bare Ru(0001) surface, reaction HfCp(NMe2)3 → Hf(C5H5)(NMe2)2* + NMe2* (HfCp(NMe2)3 = (cyclopentadienyl)tris(dimethylamido)hafnium) at a full inhibitor layer of thiophene (bound by thiophene → C4H4S*; 2.5 per nm²), in-plane cell area 1.57 nm² / r2SCAN+rVV10 / reacting Hf-N distance at the transition state 3.35 Å / reacting N-Ru distance at the transition state 2.18 Å
bare Cu(111) surface, reaction [C4H4N]* + HfCl4 → Cl* + [C4H4N]HfCl3* at a full inhibitor layer of pyrrole (bound by pyrrole → C4H4N* + ½ H2; 4.0 per nm²), in-plane cell area 1.48 nm² / r2SCAN+rVV10 (remark: an unconfirmed saddle) / reacting Hf-N distance at the transition state 2.17 Å / reacting Hf-Cl distance at the transition state 3.46 Å / reacting Cl-Cu distance at the transition state 3.37 Å / reacting N-Cu distance at the transition state 2.67 Å
amorphous Si3N4 with 4.3×10¹⁴ cm⁻² NH2 and 4.3×10¹⁴ cm⁻² NH, reaction N-H* + HfCl4 → N-HfCl3* + HCl at a full inhibitor layer of acetylacetone (enol) (bound by Hacac + NH2* → C5H7O2* + NH3; 3.4 per nm²), in-plane cell area 1.16 nm² / r2SCAN+rVV10 (remark: an unconfirmed saddle; one patch of a glass that a learned potential made; the slab has a lower form) / reacting Hf-N distance at the transition state 2.12 Å / reacting N-H distance at the transition state (shorter of two) 2.36 Å / reacting N-H distance at the transition state (longer of two) 5.83 Å / reacting Hf-Cl distance at the transition state 3.97 Å / reacting H-Cl distance at the transition state 1.30 Å
bare W(110), reaction Hf(NMe2)4 → Hf(NMe2)3* + NMe2* (Hf(NMe2)4 = tetrakis(dimethylamido)hafnium) at a full inhibitor layer of p-toluidine (bound by toluidine → C7H8N* + ½ H2; 2.0 per nm²), 1.48 nm² cell / r2SCAN+rVV10 (remark: an unconfirmed saddle; the inhibitors move aside, over an unknown barrier) / reacting Hf-N distance at the transition state 2.80 Å / reacting N-W distance at the transition state 2.36 Å